Simulation summary

[r²SCAN ΔSCF] amorphous InGaZnO₄, O atom (neighbours Ga at 1.85 Å (which has 4 O), Zn at 2.11 Å (4 O), Zn at 2.14 Å (4 O), In at 2.17 Å (6 O)), defect-free, quenched sample 2 (remark: not checked against measurements; a learned potential made the glass): EB(O 1s) − ⟨EB(O 1s, defect-free film)⟩ = 0.64 eV
[r²SCAN ΔSCF on r²SCAN+rVV10 geometries] dried a-SiO₂ slab with a free OH coverage of 1.4 nm⁻² and strained Si exposed at the surface, O atom (in C5H13AlO; bonded to C and Al, and to Si of the surface) of reacted AlMe2(OiPr) (inserted into a surface Si-O bond), coverage 0.69 per nm² (remark: not checked against measurements; one small patch, and a learned potential made the glass; the surface is metastable, as it has a lower form; other products may be lower): O 1s binding energy shift relative to O bonded to C and Al in gas-phase AlMe2(OiPr) = 2.41 eV, initial-state part of the O 1s shift (relative to O bonded to C and Al in gaseous AlMe2(OiPr)) = 3.10 eV, final-state (screening) part of the O 1s shift (relative to O bonded to C and Al in gaseous AlMe2(OiPr)) = -0.69 eV